Compound; Case; Functional; Remark; Result
clean Si(100)-p(2×2) surface with asymmetric dimers; "surface Si atom (bonded to 3 Si, and to Mg of the adsorbate; 0.1 Å below the adsorbate-free surface's top heavy atom; one of 2 alike) beside the adsorbed product of the step MgCp2 → Mg(C5H5)* + C5H5*, surface coverage 0.85 nm⁻²"; PBEsol ΔSCF on r²SCAN+rVV10 geometries; "its lab check passed, but had no case like this; the product may have lower forms"; "Si 2p3/2 binding energy (referenced to the vacuum level of the adsorbate-free surface, calibrated to one measured line) 103.91 eV; Si 2p3/2 core-level shift with respect to the substrate line -0.43 eV"
Si0.5Ge0.5(100) with Si–OH and Ge–H on every dimer, alternating sides along the dimer row; "surface Si atom (bonded to 2 Si and Ge, and to O of the adsorbate; 2.8 Å below the adsorbate-free surface's top heavy atom) beside reacted RuO4 (split into O2Ru (on Ge and Si), O (on Si) and O (on Ge and Si)), surface coverage 0.82 nm⁻²"; HSE06 ΔSCF on r²SCAN+rVV10 geometries; "its lab check passed, but had no case like this; one random arrangement of the alloy; other products may be lower"; "Si 2p3/2 binding energy (referenced to the vacuum level of the adsorbate-free surface, calibrated to one measured line) 104.84 eV; Si 2p3/2 core-level shift with respect to the substrate line 1.11 eV"
bare (0001) β-Si3N4; "surface Si atom (bonded to 3 N, and to C of the adsorbate; 0.2 Å below the adsorbate-free surface's top heavy atom) beside intact adsorbed dicobalt hexacarbonyl tert-butylacetylene, surface coverage 0.67 nm⁻²"; HSE06 ΔSCF on r²SCAN+rVV10 geometries; "its lab check passed, but had no case like this; the surface is metastable, as it has a lower form; partly dissociated, with a bond stretched by over 18%; at best metastable, as a reacted form is lower; a bond of the surface opens"; "Si 2p3/2 binding energy (referenced to the vacuum level of the adsorbate-free surface, calibrated to one measured line) 106.59 eV; Si 2p3/2 core-level shift with respect to the substrate line -0.22 eV"
α-cristobalite SiO2 (101) with silanol number αOH = 4.9 nm⁻² (single silanols); "Si atom (in C4H12NO3Si; bonded to H, O and N, and to O of the surface) of the adsorbed product of the step O-SiH2(NHtBu)* + O3 → O-SiH(NHtBu)(OOOH)* (earlier: SiH2(NHtBu)2 binds at O-H and loses NHtBu as tBuNH2), surface coverage 0.61 nm⁻²"; PBEsol ΔSCF on r²SCAN+rVV10 geometries; "its lab check passed, but had no case like this; the product may have lower forms"; "Si 2p3/2 binding energy (referenced to the vacuum level of the adsorbate-free surface, calibrated to one measured line) 107.69 eV; Si 2p3/2 core-level shift with respect to the substrate line -0.71 eV"
clean (110) surface of tungsten; Si atom (bonded to N and 3 C) of intact adsorbed trimethyl(pyrrolidino)silane, surface coverage 0.88 nm⁻²; r²SCAN ΔSCF on r²SCAN+rVV10 geometries; "its lab check passed, but had no case like this; the hole is probably overscreened in this small cell"; Si 2p3/2 core-level binding energy relative to EF (calibrated against one experimental peak) 101.26 eV
clean (111) surface of copper; Si atom (bonded to 2 F, and to 3 Cu of the surface) of intact adsorbed SiF2, surface coverage 1.14 nm⁻²; PBEsol ΔSCF on r²SCAN+rVV10 geometries; its lab check passed, but had no case like this; Si 2p3/2 core-level binding energy relative to EF (calibrated against one experimental peak) 100.94 eV
clean (-111) face of HfO2 in the monoclinic phase; Si atom (bonded to 4 O, and to O of the surface) of intact adsorbed Si(OEt)4, surface coverage 0.76 nm⁻²; HSE06 ΔSCF on r²SCAN+rVV10 geometries; its lab check passed, but had no case like this; Si 2p3/2 binding energy (referenced to the vacuum level of the adsorbate-free surface, calibrated to one measured line) 108.33 eV